DFT results

PET-OMAD-S (machine-learned potential) run on orthorhombic K2CuAs in Cmcm, -2.25% biaxial strain parallel to (001), zero out-of-plane strain finished: E_strained − E_unstrained = 4.747 meV per atom, ⟨σ∥⟩ (tension positive) = -1.320 GPa
DFT (PBE) run on Ag3Cu3GaSb in R3m finished: mean atomic volume = 16.8 Å³/atom
DFT (PBE) run on cubic Zr6CuZn in Pm-3 finished: DOS within ~0.2 eV of EF = 1.083 states/eV per atom
DFT (PBE) run on trigonal LaYS3 in P3m1 finished: mean atomic volume = 25.2 Å³/atom
DFT (PBE) run on AuAlTi2O6 in Pmm2, at 5 GPa (remark: doubtful) finished: reciprocal of the direction-averaged inverse hole effective mass = 3.426 m_0
SevenNet-0 (machine-learned potential) run on Tl3SbS3 in R3m, +0.75% uniaxial strain along [11-20] finished: mean atomic volume = 30.2 Å³/atom
DFT (PBEsol) run on MnP-type FeP in Pnma, shear strain of +3% between the [100] and [001] directions finished: average nearest-neighbour interatomic distance = 2.203 Å, min. P–1NN distance = 2.179 Å, distance from P to its farthest first-shell neighbor = 2.587 Å
HSE06@PBE run on InGaSe2 in R3m, +1% biaxial strain in the (0001) plane finished: calculated band gap Eg = 0.69 eV